Calculated properties

The Bi_Ge–Ga_Ge pair in diamond-cubic Ge (space group Fd-3m) (at the experimental lattice parameters, charge state 0) was studied in r2SCAN meta-GGA (remark: such values missed their lab check; one k-point can split like atoms by about 0.3 eV), where its Ge 2p ΔBE (initial state, defective minus perfect crystal, 3-atom average at 3.0 Å from the defect center) equals -0.33 eV, its Ge 2p ΔBE (initial state, defective minus perfect crystal, 3-atom average at 3.4 Å from the defect center) equals 0.13 eV, its Ge 2p ΔBE (initial state, defective minus perfect crystal, 5-atom average at 4.1 Å from the defect center) equals -0.02 eV and its Ge 2p ΔBE (initial state, defective minus perfect crystal, 3-atom average at 4.9 Å from the defect center) equals -0.09 eV.

Within r2SCAN meta-GGA, the Sb_Ge–Va_Ge pair in rutile GeO2 (net charge -3 e) (remark: such values missed their lab check) is found to have an initial-state Ge 2p core-level binding energy shift relative to the pristine crystal for an atom 4.0 Å from the defect center of -1.62 eV, a Ge 2p ΔBE (initial state, defective minus perfect crystal, 2-atom average at 4.1 Å from the defect center) of -1.19 eV and an initial-state Ge 2p core-level binding energy shift relative to the pristine crystal for an atom 4.4 Å from the defect center of -0.44 eV.